{"compound": "MnTe (manganese telluride)", "space_group": "F-43m", "system": "under biaxial strain of -0.75% in the (111) plane", "method": "HSE06 hybrid DFT", "magnetic moment per atom [Bohr magnetons per atom]": 2.50}
{"compound": "MoCoGaC", "space_group": "P-3m1", "method": "HSE06 hybrid DFT", "DOS within ~0.2 eV of EF [states/eV per atom]": 0.294}
{"compound": "CrFeAl", "space_group": "I4mm", "method": "r2SCAN-L", "DOS within ~0.2 eV of EF [states/eV per atom]": 0.826, "mean Fermi velocity ⟨vF⟩ [10⁵ m/s]": 2.222}
{"compound": "CdHgO2", "space_group": "P4/nmm", "method": "PBEsol+SOC", "DOS within ~0.2 eV of EF [states/eV per atom]": 0.140}
{"compound": "WRu2Pt", "space_group": "Amm2", "system": "under biaxial strain of -3% in the (001) plane", "method": "HSE06 hybrid DFT", "DOS within ~0.2 eV of EF [states/eV per atom]": 0.421}
{"compound": "SrZrIrAl", "space_group": "F-43m", "method": "r2SCAN meta-GGA", "atomic volume [Å3/atom]": 19.4}
{"compound": "PbHfS3", "space_group": "R3c", "system": "-2.4% biaxial strain in the (0001) plane, other dimensions held", "method": "DFT-LDA", "directionally averaged hole effective mass (harmonic mean) [m₀]": 0.551}
{"compound": "Sn3GeO8", "space_group": "Pmmm", "system": "under biaxial strain of -0.5% in the (010) plane", "method": "PET-OMat-S+D3(BJ) (machine-learned potential)", "atomic volume [Å3/atom]": 11.7}
{"compound": "Nb2CO2", "space_group": "R-3m", "method": "PBEsol+DMFT", "largest long-lived d-shell local moment in the paramagnetic state [μB]": 0.052, "maximum short-time (τ = 0) d-shell moment [μB]": 1.579, "effective mass enhancement": 1.066}
{"compound": "SrY2F8", "space_group": "P4/mmm", "method": "SevenNet-l3i5 (machine-learned potential)", "remark": "without LO-TO splitting", "highest optical phonon frequency at Γ [cm⁻¹]": 448}
{"compound": "Ti5Co4Pt", "space_group": "P4/mmm", "method": "optB88-vdW", "DOS within ~0.2 eV of EF [states/eV per atom]": 1.218, "spin polarization around the Fermi energy [%]": 17.95, "maximum site-projected spin moment [μB]": 0.726}
{"compound": "Sr2TeSe2", "space_group": "I4/mmm", "system": "at 4 GPa", "method": "vdW-DF-cx", "directionally averaged hole effective mass (harmonic mean) [m₀]": 0.459}
{"compound": "Nb2MoTe6", "space_group": "C2/m", "system": "(100) in-plane biaxial strain of +1%, no out-of-plane cell relaxation", "method": "rev-vdW-DF2", "remark": "doubtful", "DOS within ~0.2 eV of EF [states/eV per atom]": 0.354}
{"compound": "OsIn3", "space_group": "P4_2/mnm", "method": "HSE06 hybrid DFT", "calculated Eg [eV]": 0.82}
{"compound": "ScSiO", "space_group": "R-3m", "method": "r2SCAN meta-GGA", "crystal density [g/cm3]": 3.363, "mean distance to the closest neighbouring atom [Å]": 2.189, "unit-cell edge length a [Å]": 3.611, "cell parameter along the c axis [Å]": 23.36, "average distance from the Sc site to its 4 nearest neighbors [Å]": 2.133}
{"compound": "RbZnCoH6", "space_group": "P312", "method": "HSEsol", "atomic volume [Å3/atom]": 11.1}